DFT results

At the r2SCAN+rVV10 level, CuNi2S4 (Fd-3m) shows a formation energy of -0.45 eV/atom.
According to r2SCAN+U, Ba3Fe3O7 (P4/mmm) has a formation energy of -2.29 eV/atom.
At the r²SCAN level, NaAcHg2 (Fm-3m) (no spin) shows a formation energy of -0.45 eV/atom.
At the r²SCAN level, Ca2BN2F (Pnma) shows a formation energy of -2.10 eV/atom.
At the r2SCANh level, orthorhombic perovskite ferrous titanate shows a formation energy of -2.57 eV/atom. In the lab, FeTiO3 (ilmenite, R-3) shows a formation enthalpy of -288.5 kcal/mol, or -2.502 eV/atom.
At the r²SCAN level, KPt2Si2 (I4/mmm) shows a formation energy of -0.54 eV/atom.
At the GGA-PBE level, LiCrVCl6 (P-31c) shows a formation energy of -1.27 eV/atom.
At the HSE level, CsLiWO4 (caesium lithium tungstate) (F-43m) shows a formation energy of -2.28 eV/atom.
At the r²SCAN level, zircon-type neodymium vanadate shows a formation energy of -3.27 eV/atom.
According to r²SCAN, TlThF5 (C2/m) has a formation energy of -3.73 eV/atom.
At the r2SCAN+rVV10 level, Al3PS3 (Cc) shows a formation energy of -1.08 eV/atom.
At the GGA-PBE level, Cr5Si3B (P63/mcm) shows a formation energy of -0.33 eV/atom.